Relaxed structures from a DFT study of the aqueous cleavage of the Ti-O bond of Ti(OH)3-OSi(OH)3 (a cluster model of a silicate of Ti) by HCl; 3 further explicit waters, its parts already together

They can include metastable forms and fragments. Learned potentials proposed many of the starting structures.

An intermediate (1 Cl, 13 H, 10 O, 1 Si and 1 Ti atoms, singlet), relaxed in B3LYP-D4 in a continuum of water:
26
pbc="F F F"
O -0.49 -3.54 0.387
Si -0.208 -2.063 -0.28
O 1.292 -2.066 -0.995
O -1.406 -1.934 -1.382
O -0.172 -0.857 0.766
Ti -0.384 0.773 1.693
O -0.795 0.321 3.217
O 0.208 1.659 -0.735
O -2.34 1.004 0.936
Cl -0.236 3.185 1.988
O 2.587 0.283 -0.624
O -2.084 0.685 -1.687
O 1.744 0.776 1.853
H 0.179 -3.902 0.987
H 1.491 -2.729 -1.672
H -1.705 -1.02 -1.606
H 3.477 0.378 -0.992
H 1.102 1.276 -0.885
H -3.015 0.442 1.348
H 0.342 2.614 -0.638
H 2.273 -0.628 -0.845
H -2.426 0.89 -0.052
H -2.57 1.133 -2.396
H -1.211 1.142 -1.591
H 2.153 1.572 2.227
H 2.193 0.604 0.977

An intermediate (1 Cl, 13 H, 10 O, 1 Si and 1 Ti atoms, singlet), relaxed in B3LYP-D4 in a continuum of water:
26
pbc="F F F"
O 2.221 -0.788 -2.563
Si 1.692 0.06 -1.269
O 1.283 1.545 -1.852
O 2.827 0.083 -0.111
O 0.325 -0.514 -0.583
Ti -0.213 -0.927 1.866
O -0.77 -1.067 3.404
O 1.378 0.088 2.06
O -1.944 -1.872 0.853
Cl 0.835 -3.058 1.532
O -2.149 -0.651 -1.593
O -1.384 0.756 1.343
O -0.498 2.764 -0.112
H 2.636 -1.651 -2.414
H 1.923 2.061 -2.367
H 2.43 0.127 0.811
H -2.657 0.172 -1.676
H -0.529 -0.511 -1.084
H -2.162 -1.484 -0.029
H 1.683 0.345 2.942
H -2.338 -1.16 -2.397
H -1.836 -2.825 0.705
H -1.012 1.512 0.792
H -1.888 1.155 2.069
H -0.018 3.399 0.441
H 0.162 2.442 -0.767

The products' complex (1 Cl, 13 H, 10 O, 1 Si and 1 Ti atoms, singlet), relaxed in B3LYP-D4 in a continuum of water:
26
pbc="F F F"
O 2.005 1.545 2.083
Si 1.062 0.443 2.817
O 1.303 0.678 4.415
O 1.401 -1.098 2.414
O -0.527 0.664 2.387
Ti 0.836 -0.152 -1.307
O 1.463 -1.268 -0.255
O 1.471 1.442 -0.507
O -1.028 0.167 -0.266
Cl 2.313 -0.236 -3.161
O -0.446 1.393 -2.824
O -0.419 -1.528 -2.432
O -2.505 -2.074 -0.798
H 1.874 1.593 1.091
H 0.844 0.111 5.052
H 1.444 -1.279 1.436
H 0.118 1.986 -3.344
H 1.178 2.281 -0.898
H -0.907 0.362 0.696
H -1.216 -1.866 -1.951
H -1.035 1.98 -2.325
H -1.669 -0.58 -0.319
H -0.739 -1.191 -3.284
H -2.459 -2.842 -0.205
H -3.421 -2.045 -1.119
H -0.94 1.514 2.606

The reactants' complex (1 Cl, 13 H, 10 O, 1 Si and 1 Ti atoms, singlet), relaxed in B3LYP-D4 in a continuum of water:
26
pbc="F F F"
O 2.175 -2.057 1.114
Si 1.665 -0.629 1.717
O 1.761 -0.869 3.336
O 2.625 0.622 1.294
O 0.136 -0.311 1.239
Ti -1.225 0.135 0.131
O -2.529 0.45 -1.597
O -1.162 1.965 0.325
O 0.184 0.31 -1.529
Cl 1.509 -2.471 -1.898
O -2.727 -0.284 1.072
O 1.479 2.418 -0.385
O -1.233 -1.916 -0.599
H 2.021 -2.227 0.153
H 1.694 -0.095 3.914
H 2.263 1.317 0.691
H -2.083 0.416 -2.46
H -1.828 2.535 -0.092
H 0.822 1.042 -1.359
H -3.315 -0.117 -1.67
H -2.991 -1.193 1.287
H -1.965 -2.171 -1.185
H 0.57 2.586 -0.049
H 1.843 3.272 -0.662
H 0.714 -0.495 -1.749
H -0.402 -2.237 -1.039

The reactants' complex (1 Cl, 13 H, 10 O, 1 Si and 1 Ti atoms, singlet), relaxed in B3LYP-D4 in a continuum of water:
26
pbc="F F F"
O 2.709 -0.892 1.089
Si 1.382 -0.658 2.003
O 1.445 -1.831 3.143
O 1.374 0.772 2.793
O 0.042 -0.787 1.072
Ti -1.061 -0.446 -0.318
O -1.846 1.25 0.807
O -2.264 0.495 -1.888
O 0.235 1.145 -1.045
Cl 0.453 3.274 1.189
O -2.562 -1.377 0.096
O 2.299 -0.568 -1.571
O -0.258 -1.531 -1.585
H 2.634 -0.787 0.107
H 0.882 -1.743 3.927
H 1.114 1.589 2.303
H -1.212 1.985 1.017
H -1.758 0.976 -2.564
H 0.413 1.89 -0.416
H -2.638 1.673 0.437
H -3.342 -1.526 -0.461
H -0.725 -1.776 -2.4
H 2.944 -0.701 -2.283
H 1.518 -1.133 -1.777
H 1.112 0.782 -1.311
H -2.89 -0.075 -2.366
